First-principles data

* elementary step *IrF → *Ir + *F on Ir(100): harmonic transition-state theory on rev-vdW-DF2 (remark: this method missed its lab check on barriers) log10 of the forward rate constant in s⁻¹ (200 °C) -2.4, log10 of the forward rate constant in s⁻¹ (300 °C) 0.2, log10 of the forward rate constant in s⁻¹ (400 °C) 2.1, log10 of the backward rate constant in s⁻¹ (300 °C, per site at unit coverages) 9.5